DFT results

crystal, system, method, remark, O K-edge absorption onset at a cross section of 0.25 Mb [eV], O K-edge XAS centroid (528–548 eV) [eV], energy of the 1st of 2 peaks in the oxygen K-edge X-ray absorption spectrum [eV], absorption peak position E_peak at the O K edge (peak 2 of 2) [eV]
low-density amorphous InGaZnO4 (5.24 g/cm³), "O atom (neighbours Ga at 1.82 Å (which has 4 O), Ga at 1.85 Å (4 O), In at 2.29 Å (5 O)), defect-free, quenched sample 3, 1 eV broadening, energy scale calibrated to ZnO's measured peak", r²SCAN with a full core hole, such values missed their lab check; a learned potential made the glass, 532.21, 538.62, 534.1, 537.0